Computed values

GGA-PBE run on Nb4ReOs3 in Im-3m finished: total magnetic moment per atom = 0.00 μB per atom